Task: estimate the DFT-r2SCAN result for AlCaGa₂Pd₄ in R3̄m.
Answer: reflectance (450 nm) 45 %, reflectance (550 nm) 64 %, reflectance (633 nm) 70 % and reflectance (650 nm) 71 %

Q: What does DFT-r2SCAN give for Ga₄Rh₃Ru in P4/mmm?
A: The reflectance (450 nm) is 47 %, the reflectance (550 nm) is 47 %, the reflectance (633 nm) is 46 % and the reflectance (650 nm) is 46 %.

Q: What does DFT-r2SCAN give for Cu₂PdSc₂ in P4/mbm?
A: The reflectance (450 nm) is 43 %, the reflectance (550 nm) is 42 %, the reflectance (633 nm) is 61 % and the reflectance (650 nm) is 63 %.

Q: What does DFT-r2SCAN give for B2 HfRu in Pm3̄m?
A: The reflectance (450 nm) is 46 %, the reflectance (550 nm) is 50 %, the reflectance (633 nm) is 53 % and the reflectance (650 nm) is 53 %.